With HSE06+BSE, we obtain for CaWO4 [I41/a] a binding energy of the first direct exciton of 1.419 eV, a lowest dipole-allowed exciton energy of 4.164 eV and a refractive index at 589 nm including excitonic effects of 2.090. In experiments on it, the refractive index is 1.92 (scheelite, at 589 nm, mean index).
Calculations on KBa2BiO5 (potassium barium bismuth oxide) [Immm] (-3% equibiaxial strain in (010), other strain components zero) with HSE06+BSE yield a binding energy of the first direct exciton of 0.906 eV.
With G0W0+BSE, we obtain for SrMg2TeO6 [R-3] (at 5 GPa) a binding energy of the first direct exciton of 1.337 eV, a lowest dipole-allowed exciton energy of 6.180 eV and a refractive index at 589 nm including excitonic effects of 1.798.
Calculations on sodium metaborate (NaBO2) [Cmc21] (-1.5% [010] uniaxial strain) with HSE06+BSE yield a binding energy of the first direct exciton of 1.369 eV, a lowest dipole-allowed exciton energy of 4.485 eV and a refractive index at 589 nm including excitonic effects of 1.580. In the lab, unstrained NaBO2 (R-3c) shows a refractive index of 1.57 (at 589 nm, middle principal value).
With HSE06+BSE, we obtain for CsScS2O8 [P-3m1] a binding energy of the first direct exciton of 1.458 eV, a lowest dipole-allowed exciton energy of 5.133 eV and a refractive index at 589 nm including excitonic effects of 1.666. In experiments on CsScS2O8 (trigonal, anhydrous alum type, P321), the refractive index is 1.563 (single crystal, at 589 nm, along c).
With HSE06+BSE, we obtain for M-fergusonite lutetium orthoniobate (remark: doubtful) a binding energy of the first direct exciton of 0.828 eV and a refractive index at 589 nm including excitonic effects of 2.255.
With HSE06+BSE, we obtain for Ba2CdWO6 (barium cadmium tungsten oxide) [I4/m] a binding energy of the first direct exciton of 1.018 eV, a lowest dipole-allowed exciton energy of 4.118 eV and a refractive index at 589 nm including excitonic effects of 2.242.
Calculations on Zr2SiGeO8 [I-4m2] with HSE06+BSE yield a binding energy of the first direct exciton of 0.840 eV, a lowest dipole-allowed exciton energy of 5.897 eV and a refractive index at 589 nm including excitonic effects of 2.073.
With HSE06+BSE, we obtain for CIN [R3m] (at 1 GPa) a binding energy of the first direct exciton of 1.642 eV, a lowest dipole-allowed exciton energy of 4.070 eV and a refractive index at 589 nm including excitonic effects of 2.065.
With HSE06+BSE, we obtain for aluminium orthovanadate (AlVO4) [Cmcm] a binding energy of the first direct exciton of 1.277 eV, a lowest dipole-allowed exciton energy of 3.471 eV and a refractive index at 589 nm including excitonic effects of 2.099.
With HSE06+BSE, we obtain for KNa2TlBrCl3 [Pm] (+1.5% equibiaxial strain in (001)) a binding energy of the first direct exciton of 0.752 eV, a lowest dipole-allowed exciton energy of 3.972 eV and a refractive index at 589 nm including excitonic effects of 1.985.
Calculations on K2TlCl3 (potassium thallium chloride) [Immm] (+1.5% equibiaxial strain in (100)) with HSE06+BSE yield a binding energy of the first direct exciton of 1.164 eV, a lowest dipole-allowed exciton energy of 3.774 eV and a refractive index at 589 nm including excitonic effects of 1.972.
With HSE06+BSE, we obtain for Na2TiTeO6 [R3] a binding energy of the first direct exciton of 1.053 eV, a lowest dipole-allowed exciton energy of 3.577 eV and a refractive index at 589 nm including excitonic effects of 2.038.
With HSE06+BSE, we obtain for YAgS2 (yttrium silver sulfide) [C2] a binding energy of the first direct exciton of 0.280 eV and a refractive index at 589 nm including excitonic effects of 2.929.
Calculations on XeF2 [I4/mmm] with HSE06+BSE yield a binding energy of the first direct exciton of 3.588 eV and a lowest dipole-allowed exciton energy of 2.715 eV.
Calculations on Sr2LaTaO6 (strontium lanthanum tantalum oxide) [R-3] (fixed Ba2LaTaO6 cell) with HSE06+BSE (remark: doubtful) yield a binding energy of the first direct exciton of 0.895 eV, a lowest dipole-allowed exciton energy of 4.789 eV and a refractive index at 589 nm including excitonic effects of 2.131.
Calculations on RbK2Br3 (rubidium potassium bromide) [P-3m1] (fixed RbK2I3 cell) with G0W0+BSE yield a binding energy of the first direct exciton of 1.146 eV, a lowest dipole-allowed exciton energy of 5.939 eV and a refractive index at 589 nm including excitonic effects of 1.560.
With HSE06+BSE, we obtain for Sn2ZrF8 [C2/m] (+1.2% biaxial strain in the (001) plane) a binding energy of the first direct exciton of 0.956 eV, a lowest dipole-allowed exciton energy of 4.332 eV and a refractive index at 589 nm including excitonic effects of 1.892.
Calculations on Sr3W2O9 (strontium tungsten oxide) [R-3m] (fixed Ba3W2O9 cell) with HSE06+BSE yield a binding energy of the first direct exciton of 0.831 eV, a lowest dipole-allowed exciton energy of 3.241 eV and a refractive index at 589 nm including excitonic effects of 2.190.
Calculations on hexagonal lanthanum sesquioxide [P-3m1] (+2.4% equibiaxial strain in (10-10)) with HSE06+BSE (remark: doubtful) yield a binding energy of the first direct exciton of 0.505 eV, a lowest dipole-allowed exciton energy of 4.865 eV and a refractive index at 589 nm including excitonic effects of 2.200. Experiment gives unstrained La2O3 (P-3m1) a refractive index of 2.03 (at 589 nm, only one index listed).
With HSE06+BSE, we obtain for scheelite-type yttrium vanadate [I41/a] (-1% [001] uniaxial strain) a binding energy of the first direct exciton of 1.006 eV, a lowest dipole-allowed exciton energy of 3.729 eV and a refractive index at 589 nm including excitonic effects of 2.274. Experimentally, unstrained YVO4 (zircon type, I41/amd) has a refractive index of 1.98 (at 589 nm, synthetic).
With HSE06+BSE, we obtain for scheelite-type hafnium(IV) silicate (+2.4% equibiaxial strain in (110), other strain components zero) a binding energy of the first direct exciton of 0.885 eV, a lowest dipole-allowed exciton energy of 5.792 eV and a refractive index at 589 nm including excitonic effects of 2.063.
With HSE06+BSE, we obtain for TlHF2 [R-3m] (+0.5% uniaxial strain along [0001]) a binding energy of the first direct exciton of 1.036 eV, a lowest dipole-allowed exciton energy of 4.508 eV and a refractive index at 589 nm including excitonic effects of 1.817.
Calculations on AuC4N3 [Ima2] with HSE06+BSE yield a binding energy of the first direct exciton of 1.430 eV, a lowest dipole-allowed exciton energy of 3.204 eV and a refractive index at 589 nm including excitonic effects of 2.239.